Q: What does r²SCAN give for Zn2C (space group P63/mmc)?
A: The formation energy per atom is 0.90 eV atom⁻¹.

Task: estimate the OFR2 result for VPt (space group Pm-3m) (on the lattice of VRu) (remark: doubtful).
Answer: density of electronic states g(E) within roughly 0.2 eV on either side of the Fermi level 1.543 states/eV per atom, Fermi velocity averaged over the Fermi surface 3.412 10⁵ m/s and spin polarisation of the electronic states near the Fermi level 41.99 %

Task: estimate the MN12-SX result for Al₂O₈PSb (space group Cmmm, orthorhombic).
Answer: calculated energy gap 4.66 eV

Q: What does GGA-PBEsol give for AsIn₅N₂P₂ (space group R3m, rhombohedral) ((0001) biaxial strain, ε = +2.4%)?
A: The volume is 22.3 Å^3/atom.

Task: estimate the r²SCAN result for Ag₂AlGaSSe₃ (space group P1, triclinic).
Answer: m_h* (harmonic average over directions) 0.463 m0

Q: What does MS-B86bl give for Al₂Au₂Y (space group I4/mmm, tetragonal)?
A: The volume is 19.7 Å^3/atom.

Q: What does GGA-PBEsol give for AlAs₃BIn (space group Pmn2₁, orthorhombic)?
A: The speed of sound (shear waves, polycrystal) is 2.962 km/s and the θ_D from elastic constants is 356.2 K.

Task: estimate the HSE result for BeS₂SeTeZn₃ (space group Pmm2, orthorhombic).
Answer: G_VRH 34.31 GPa, VRH-averaged elastic modulus E 87.66 GPa, max. Γ phonon freq. (computed cell) 505.0 cm-1, alloy formation enthalpy from the Pmm2 parent compounds BeZn₃SeTe₃ and BeZn₃SeS₃ 37.67 meV atom⁻¹, Poisson's ratio (Hill) 0.278 and longitudinal sound velocity v_l (polycrystalline) 4.886 km/s

Task: estimate the r²SCAN result for BaPdZn2 (space group R-3m) (+1.2% biaxial strain in the (0001) plane).
Answer: density of electronic states g(E) within roughly 0.2 eV on either side of the Fermi level 0.550 states/eV per atom, Fermi velocity averaged over the Fermi surface 5.275 10⁵ m/s, ΔE vs. the undeformed cell 3.105 meV atom⁻¹ and mean in-plane stress σ_∥ (positive = tensile) 1.725 GPa

Task: estimate the HSE result for MoSi₈VW₂ (space group P4/mmm, tetragonal).
Answer: calculated energy gap 0.00 eV

Task: estimate the GLLB-SC result for Mg₂O₃Zn (space group Immm, orthorhombic) (+3.6% shear, axes [010] and [100]).
Answer: calculated energy gap 5.24 eV

Task: estimate the GGA-PBEsol result for HfRuIrAl (space group F-43m).
Answer: K_0 230 GPa

Task: estimate the optPBE-vdW result for AuNb₇ (space group P4/mmm, tetragonal).
Answer: lowest optical-branch frequency at the BZ center (negative for an imaginary mode) 86.96 cm-1

Task: estimate the HSE result for AuC₂Rb (space group P4₂/mmc, tetragonal).
Answer: calculated energy gap 2.99 eV

Q: What does WC give for MoV (space group Cmmm, orthorhombic)?
A: The volume is 14.2 Å^3/atom.

In experiments on MgTiO3 (geikielite, R-3), the band gap is 3.7 eV.
Q: What does DFT-LDA give for LiNbO3-type magnesium metatitanate (space group R3c, rhombohedral)?
A: The calculated lowest direct band-gap energy E_dir is 3.595 eV.

Q: What does vdW-DF3-opt1 give for Ta2MoN3 (space group R32) (+1% uniaxial strain along [0001])?
A: The volume is 10.6 Å^3/atom.

Q: What does r²SCAN give for GaHf₂Zn₃ (space group Pmm2, orthorhombic)?
A: The crystal density is 10.43 g/cm3, the mean nearest-neighbour (NN) spacing is 2.600 angstrom, the lattice constant a is 3.158 angstrom, the lattice constant b is 4.265 angstrom, the unit-cell parameter c is 7.361 angstrom and the average nearest-neighbor distance at the 14-coordinate Hf site is 2.956 angstrom.

Q: What does rVV10 give for InSbSe₂Te (space group Cm, monoclinic)?
A: The K_0 is 35 GPa.

Q: What does DFT-LDA give for Ba₂SrY (space group Cmmm, orthorhombic)?
A: The density of electronic states g(E) within roughly 0.2 eV on either side of the Fermi level is 1.194 states/eV per atom and the Fermi velocity averaged over the Fermi surface is 2.553 10⁵ m/s.

Q: What does r²SCAN give for C₄Ti₃Zr (space group I4/mmm, tetragonal)?
A: The crystal density is 5.370 g/cm3, the mean nearest-neighbour (NN) spacing is 2.194 angstrom, the lattice constant a is 4.446 angstrom, the unit-cell parameter c is 8.851 angstrom and the average nearest-neighbor distance at the 6-coordinate Ti site is 2.214 angstrom.

Q: What does r²SCAN give for C49 zirconium disilicide (12 GPa)?
A: The lowest optical-branch frequency at the BZ center (negative for an imaginary mode) is 179.3 cm-1.

Task: estimate the GGA-PBEsol result for Mg3Ir2RhGa3 (space group P-62m).
Answer: volume 15.3 Å^3/atom

Q: What does PET-MAD-S 1.6 (machine-learned potential) give for Pd₃Pt₆ScY₂ (space group C2/m, monoclinic) ((010) biaxial strain, ε = -0.75%)?
A: The lowest optical-branch frequency at the BZ center (negative for an imaginary mode) is 69.56 cm-1.

Q: What does r²SCAN give for TaCuZn2 (space group P4mm)?
A: The volume is 14.2 Å^3/atom.

Q: What does r²SCAN give for Cu₄W (space group I4/mmm, tetragonal)?
A: The formation energy per atom is 0.17 eV atom⁻¹.

Q: What does r²SCAN+SOC give for AuTiZn₂ (space group P4/mmm, tetragonal)?
A: The density of electronic states g(E) within roughly 0.2 eV on either side of the Fermi level is 0.852 states/eV per atom and the Fermi velocity averaged over the Fermi surface is 3.730 10⁵ m/s.

Task: estimate the r²SCAN result for CaNiPb₂Rh (space group I-4m2, tetragonal).
Answer: volume 22.4 Å^3/atom

Q: What does BEEF-vdW give for VIrGa (space group P-62m)?
A: The calculated energy gap is 0.00 eV.

Q: What does HSE give for Na₂NbO₆Ta (space group Imm2, orthorhombic)?
A: The calculated lowest direct band-gap energy E_dir is 3.599 eV.

Q: What does GGA-PBEsol give for C₂NbSi (space group I4₁/amd, tetragonal)?
A: The formation energy per atom is 0.17 eV atom⁻¹.

Q: What does r²SCAN give for SrHe2TiF6 (space group Fm-3m) (remark: doubtful)?
A: The CBM effective mass is 5.35 m0.